Formula  Functional  Remark  Result  lab value
F-43m BeTe(110) on I4/mmm Ca4Sb2O(001)  r2SCAN+rVV10 with HSE06 band edges  -  valence-band edge of BeTe above that of Ca4Sb2O -1.46 eV; conduction-band edge of BeTe above that of Ca4Sb2O -0.438 eV  -
Ir/GaAs(001) interface  r2SCAN with HSE06 band edges  this method failed a lab check: a barrier's change between two contacts on one III–V crystal; this method failed a lab check: a barrier's change between two nitrides or other such compounds on Si or Ge  φBn 0.742 eV; φBp 0.483 eV  Ir on GaAs: Schottky barrier for electrons = 0.91 eV (300 K, n-type, highest reported value)
Zn0.25Cd0.75Se/Cd0.125Mg0.875Te on Cd0.125Mg0.875Se0.5Te0.5(001)  HSE06 + SOC  -  conduction-band edge of Cd0.125Mg0.875Te above that of Zn0.25Cd0.75Se 1.48 eV; valence-band edge of Zn0.25Cd0.75Se above that of Cd0.125Mg0.875Te -0.139 eV; calculated bandgap of Zn0.25Cd0.75Se 1.36 eV; calculated bandgap of Cd0.125Mg0.875Te 2.70 eV  -
I41/amd BaCu2O2(001) on P21/c Ca3WO6(001)  r2SCAN+rVV10  -  work of separation 2.10 J m⁻²; shortest film–substrate distance 1.91 Å; interface dipole Δ -1.19 eV  -